DFT results

Compound & Symmetry & Theory & Net magnetic moment [μB per atom] & observed \\
\hline
orthorhombic Gd & No. 67 & r²SCAN & 0.00 & Gd (P63/mmc): saturation moment per atom 7.62 μB \\
monoclinic RbBa2PuO6 & No. 14 & r²SCAN & 0.10 & - \\
BaPtBi & P63/mmc & r²SCAN+rVV10 & 0.09 & - \\
monoclinic Rb2CePuSe4 & No. 10 & r²SCAN+rVV10 & 0.75 & - \\